Simulation summary

Within r²SCAN ΔSCF, a Ga atom (neighbours O at 1.81, 1.83 and 1.83 Å; H at 1.64 Å; nearest metal Zn at 2.68 Å; 1.64 Å from the defect) at an O vacancy holding one H (charge +1; as H on metal; the missing O was bonded to 2 Ga and 1 Zn; nearest metals Ga at 1.8 Å, Ga at 1.9 Å, Zn at 2.6 Å, Zn at 3.0 Å and Zn at 3.2 Å) in amorphous InGaZnO4 of low density (5.24 g/cm³) (remark: not checked against measurements; a learned potential made the glass; without the cell's charged background, about 0.2 eV higher per unit of positive charge) is found to have a Ga 2p core-level shift (CLS) from the mean Ga binding energy in the pristine film of 0.23 eV.
A Ga atom (with a share of the trapped electrons; neighbours O at 1.87, 1.90 and 1.94 Å; nearest metal Ga at 2.39 Å; 4.55 Å from the defect) at interstitial H (charge -1; as a hydroxyl; nearest metals Ga at 2.5 Å, Ga at 2.5 Å, Ga at 2.8 Å, Ga at 3.0 Å and Ga at 3.0 Å) in amorphous Ga2O3 was studied in HSE06 ΔSCF on r²SCAN geometries (remark: not checked against measurements; a learned potential made the glass; metals trap two of the electrons, and in HSE06 such forms are almost never as stable as charge +1; includes a lasting rearrangement of the glass; without the cell's charged background, about 0.2 eV higher per unit of positive charge), where its Ga 2p core-level shift (CLS) from the mean Ga binding energy in the pristine film equals -0.32 eV.